Calculated properties

We ran HSE06 on r2SCAN geometries on a Ga atom (neighbours O at 1.84, 1.85, 1.90 and 2.28 Å; H at 1.59 Å; nearest metal Ga at 2.99 Å; 1.59 Å from the defect) at an O vacancy holding one H (charge +1; as H on metal; the missing O was bonded to 3 Ga; nearest metals Ga at 1.8 Å, Ga at 2.0 Å, Ga at 2.1 Å, Ga at 3.1 Å and Ga at 3.6 Å) in amorphous indium-gallium oxide (1:5 In:Ga) (remark: such values missed their lab check; a learned potential made the glass) and found that its quadrupole coupling C_Q of ⁷¹Ga is 7.3 MHz and its field-gradient asymmetry η is 0.74.
We ran LAK on r2SCAN geometries on a Ga atom (bonded to 6 O; 3.85 Å from the defect) at an O vacancy holding two H (charge 0; as two H on metals; the missing O was bonded to 1 In, 1 Ga and 1 Zn; nearest metals Ga at 1.7 Å, Zn at 2.1 Å, In at 2.3 Å, Ga at 3.3 Å and Ga at 3.7 Å) in non-crystalline In–Ga–Zn oxide with [In]:[Ga]:[Zn] = 1:4:1 (remark: such values missed their lab check; a learned potential made the glass) and found that its quadrupole coupling C_Q of ⁷¹Ga is -26.6 MHz.
When a Ga atom (with a share of the trapped electrons; neighbours O at 1.89, 1.93 and 2.00 Å; nearest metal Zn at 2.45 Å; 3.59 Å from the defect) at interstitial H (charge -1; as a hydroxyl; nearest metals Ga at 2.3 Å, Ga at 2.6 Å, Ga at 2.7 Å, Zn at 3.0 Å and Ga at 3.2 Å) in amorphous Ga-Zn oxide (Ga:Zn = 5:1) is calculated with r2SCAN (remark: such values missed their lab check; a learned potential made the glass; metals trap two of the electrons; includes a lasting rearrangement of the glass; the sign means little, as η is near 1), the quadrupole coupling C_Q of ⁷¹Ga is 28.0 MHz and the field-gradient asymmetry η is 0.95.
We ran LAK on r2SCAN geometries on a Ga atom (bonded to 4 O; 3.64 Å from the defect) at interstitial H (charge -1; as a hydroxyl; nearest metals Ga at 2.2 Å, Ga at 2.2 Å, Zn at 2.4 Å, Ga at 2.9 Å and Ga at 3.1 Å) in amorphous gallium-zinc oxide (2:1 Ga:Zn) (remark: such values missed their lab check; a learned potential made the glass; metals trap two of the electrons) and found that its quadrupole coupling C_Q of ⁷¹Ga is 20.1 MHz.
We ran HSE06 on r2SCAN geometries on a Ga atom (bonded to 4 O; to 5 O without the defect; 2.30 Å from the defect) at an O vacancy (charge +2; the missing O was bonded to 1 In, 2 Ga and 1 Zn; nearest metals In at 1.9 Å, Ga at 2.2 Å, Zn at 2.2 Å, Ga at 2.3 Å and Zn at 2.9 Å) in non-crystalline In–Ga–Zn oxide with [In]:[Ga]:[Zn] = 2:1:1 (remark: such values missed their lab check; a learned potential made the glass) and found that its quadrupole coupling C_Q of ⁷¹Ga is -12.4 MHz.
When a Ga atom (bonded to 4 O; 3.84 Å from the defect) at an O vacancy holding one H (charge +1; as H on metal; the missing O was bonded to 2 Ga and 1 Zn; nearest metals Ga at 1.8 Å, Zn at 2.0 Å, Ga at 3.1 Å, Ga at 3.5 Å and Zn at 3.6 Å) in amorphous Ga-Zn oxide (Ga:Zn = 1:1) is calculated with LAK on r2SCAN geometries (remark: such values missed their lab check; a learned potential made the glass), the quadrupole coupling C_Q of ⁷¹Ga is 17.4 MHz.
We ran HSE06 on r2SCAN geometries on a Ga atom (bonded to 4 O at 1.82 to 1.89 Å) in amorphous Ga-Zn oxide (Ga:Zn = 1:2) (defect-free, quenched sample 6) (remark: such values missed their lab check; a learned potential made the glass) and found that its quadrupole coupling C_Q of ⁷¹Ga is -11.7 MHz.
We ran HSE06 on r2SCAN geometries on a Ga atom (bonded to 4 O; 3.32 Å from the defect) at an O vacancy (charge +2; the missing O was bonded to 2 In and 2 Zn; nearest metals Zn at 1.8 Å, In at 2.3 Å, In at 2.3 Å, Zn at 2.8 Å and Ga at 3.3 Å) in non-crystalline In–Ga–Zn oxide with [In]:[Ga]:[Zn] = 1:1:2 (remark: such values missed their lab check; a learned potential made the glass) and found that its quadrupole coupling C_Q of ⁷¹Ga is -16.8 MHz.
When a Ga atom (bonded to 4 O; 2.69 Å from the defect) at interstitial H (charge -1; as H on metal; nearest metals In at 1.8 Å, In at 2.0 Å, Ga at 2.7 Å, Ga at 2.9 Å and Ga at 3.0 Å) in amorphous In-Ga oxide (In:Ga = 1:2) is calculated with r2SCAN (remark: such values missed their lab check; a learned potential made the glass; usually not the lowest form at this charge), the quadrupole coupling C_Q of ⁷¹Ga is -15.7 MHz and the field-gradient asymmetry η is 0.72.
When a Ga atom (bonded to 4 O at 1.82 to 1.89 Å) (the lower in coupling of 2 such) in amorphous indium-gallium oxide (3:1 In:Ga) (defect-free, quenched sample 6) is calculated with r2SCAN (remark: such values missed their lab check; a learned potential made the glass), the quadrupole coupling C_Q of ⁷¹Ga is 13.2 MHz and the field-gradient asymmetry η is 0.83.
When a Ga atom (with a share of the trapped electrons; neighbours O at 1.85, 1.95 and 2.01 Å; nearest metal In at 2.55 Å; 2.34 Å from the defect) at an O vacancy holding one H (charge -1; as H on metal; the missing O was bonded to 2 In, 1 Ga and 1 Zn; nearest metals In at 1.7 Å, Zn at 2.2 Å, Ga at 2.3 Å, In at 3.1 Å and Ga at 3.4 Å) in non-crystalline In–Ga–Zn oxide with [In]:[Ga]:[Zn] = 2:3:1 is calculated with LAK on r2SCAN geometries (remark: such values missed their lab check; a learned potential made the glass; it may ionize in a larger cell; metals trap two of the electrons, and in HSE06 such forms are almost never as stable as charge +1), the quadrupole coupling C_Q of ⁷¹Ga is -27.7 MHz and the field-gradient asymmetry η is 0.43.
When a Ga atom (bonded to 4 O; 2.40 Å from the defect) at interstitial H (charge -1; as a hydroxyl; nearest metals Ga at 2.4 Å, Ga at 2.4 Å, Ga at 2.9 Å, Ga at 3.3 Å and Ga at 3.4 Å) in glassy Ga2O3 is calculated with HSE06 on r2SCAN geometries (remark: such values missed their lab check; a learned potential made the glass; metals trap two of the electrons; includes a lasting rearrangement of the glass), the quadrupole coupling C_Q of ⁷¹Ga is 21.9 MHz.